Simulation summary

| formula | symmetry | system | functional | remark | result |
|---|---|---|---|---|---|
| orthorhombic BaSr₃TiCoO₈ | No. 38 | - | PBEsol | - | average distance between Ba and its 9 nearest neighbours 2.691 Å |
| orthorhombic RhPdAu₇ | No. 44 | - | MACE-MPA-0 (machine-learned potential) | - | compression modulus 145 GPa |
| tetragonal VFeGa | No. 107 | - | MACE-MPA-0 (machine-learned potential) | - | cell volume per atom 12.7 Å³/atom |
| Zr2AsN | P4/mmm | - | PET-OMat-S (machine-learned potential) | - | compression modulus 162 GPa |
| tetragonal Tl₂VCl₅F | No. 107 | - | HSE06 | - | theoretical band gap E_g 1.93 eV |
| hexagonal Y₄ZnN₃ | No. 194 | neutral Y_{Zn}, 48-atom cell | HSE06 | - | N(E) within ~0.4 eV of E_F 0.354 states/eV per atom |
| rhombohedral Mn₂ZnC | No. 160 | - | MACE-MPA-0 (machine-learned potential) | without LO-TO splitting | ω_max(Γ) 521 1/cm |
| monoclinic yttrium oxyorthogermanate | No. 15 | Cu_{Ge}, 1 in 4 | r2SCAN+rVV10 | - | theoretical largest gap near E_F 3.362 eV; theoretical E_gap (HOMO-LUMO) 0.815 eV |
| Na2PdNiO4 | P2/m | - | r2SCAN | - | lattice parameter along the a axis 5.318 Å; b-axis lattice constant 3.050 Å; length of lattice vector c 5.495 Å; β (conventional cell) 108.7 deg |
| trigonal WTiC₂ (101̄0) surface | No. 157 | 5.9 Å film | HISS | - | N(E) within ~0.2 eV of E_F 0.340 states/eV per atom |
| trigonal MnCr₂O₈ | No. 147 | 2D sheet, 1 layer | HISS | - | magnetic moment per atom 0.27 Bohr magnetons per atom |
| rhombohedral BaPd₂Au (112̄0) surface | No. 166 | 9.2 Å film | PBEsol | - | surface energy 1.01 J m⁻² |
| tetragonal Ru₂NiGeSi₂ (110) surface | No. 123 | 6.3 Å film | vdW-DF2 | - | N(E) within ~0.2 eV of E_F 0.485 states/eV per atom |
| SrScHfPt₂ | - | (100) thin film, about 9 Å thick, with Ir for the outermost Pt | HSE06 | - | theoretical band gap E_g 0.00 eV |
| orthorhombic Rb₂CoO₃ (110) surface | No. 64 | 7.8 Å film | WC | not the ground state; doubtful: it includes the strain energy of another functional's geometry | surface energy 0.38 J m⁻² |
| copper diselenide | - | (101̄0) thin film, about 10 Å thick | PBEsol | - | workfunction 5.08 eV |
| monoclinic La₄As₂SbBi | No. 10 | neutral Hᵢ, 32-atom cell, from the pure elements | r2SCAN+SOC | doubtful: it includes the strain energy of another functional's geometry | formation energy 0.44 eV |
| tetragonal Mg₅PdAl | No. 123 | - | PBEsol | - | N(E) within ~0.4 eV of E_F 0.354 states/eV per atom |
| orthorhombic Mn₃Ir₂Pt₁₀Ga | No. 25 | far pair | HSEsol | doubtful: it includes the strain energy of another functional's geometry | binding energy E_b of the defect pair (negative for attraction) 0.147 eV |
| orthorhombic GdRhSi (110) surface | No. 62 | 3.7 Å film | optPBE-vdW | - | magnetic moment per atom 2.35 Bohr magnetons per atom |
| monoclinic Mg₄Co | No. 15 | - | HISS | - | theoretical band gap E_g 0.00 eV |
| cubic LiBa₄Ta₃O₁₂ | No. 229 | neutral V_{O} (5-fold site), 40-atom cell | PBEsol | doubtful: the moment doesn't fit the electron count, so bands are partly filled on this k-mesh | total spin moment per cell 1.485 Bohr magnetons; maximum local spin moment 0.133 Bohr magnetons |
| monoclinic silicon (010) surface | No. 11 | 5.8 Å film, hydrogen-capped | PBEsol | - | CBM depth below vacuum 3.04 eV |
| delafossite YCuO2 | R-3m | Ge substituting for Cu, 1 in 7 | r2SCAN | doubtful: the result may have an error that comes from the set-up or the analysis | maximum local spin moment 0.117 Bohr magnetons |
| tetragonal Ni₈Sb (101) surface | No. 139 | 12.9 Å film | HSE06 | - | N(E) within ~0.2 eV of E_F 0.215 states/eV per atom; spin polarization near the Fermi level -0.10 %; maximum local spin moment 1.080 Bohr magnetons |
| monoclinic ScInZnSe₃ (010) surface | No. 11 | 5.8 Å film | HSE06 | - | CBM depth below vacuum 3.29 eV |
| orthorhombic PtSi₂ | No. 58 | Ir_{Pt}, 1 in 8 | PBEsol | - | ΔE_sub 0.08 eV |
| Ca3YAl8 | P3m1 | neutral Al-on-Ca antisite (next to 12 Al, 1 Ca and 3 Y), 36-atom cell | PBEsol | - | N(E) within ~0.4 eV of E_F 0.534 states/eV per atom |
| monoclinic cobalt metaborate | No. 15 | Ga_{Co}, 25% Ga | HSE06 | not the ground state; doubtful | theoretical largest gap near E_F 2.351 eV |
| monoclinic Ag₂CdSiSSe₃ | No. 8 | - | RS-DDH | - | theoretical largest gap near E_F 1.492 eV; theoretical E_gap (HOMO-LUMO) 1.492 eV |
| hexagonal YH₃O₃ (0001) surface | No. 176 | 7.0 Å film | vdW-DF-cx | - | theoretical band gap E_g 4.39 eV |
| rhombohedral LaAgSeTe | No. 166 | - | r2SCAN+rVV10 | - | cell volume per atom 29.2 Å³/atom |